Simulation summary

SrCaZn2Sn2(11-20) surface (P3m1), thickness t = 7.0 Å
functional: PBEsol
average DOS within approximately ±0.2 eV of the Fermi level: 0.395 states/eV per atom

Ba3SrCu2Si4O14 (Cm)
functional: MACE-MPA-0 (machine-learned potential)
vt (polycrystal): 2.939 km s⁻¹
elastic Debye temperature θD: 392.4 K